We ran ωB97X-D3(BJ) on gaseous CrO2(NMe2)2⁻ (doublet, anion of: bis(dimethylamido)dioxochromium) and found that its q$_{Hirshfeld}$(Cr) is 0.62 e, its net charge on each O atom from Hirshfeld population analysis is -0.47 e, its Hirshfeld partial charge on each N(CH3)2 ligand is -0.34 e, its integrated spin density on the Cr atom (Hirshfeld partitioning) is 0.93, its Hirshfeld spin population on each O atom is -0.01 and its integrated Hirshfeld spin density on each dimethylamido ligand is 0.05.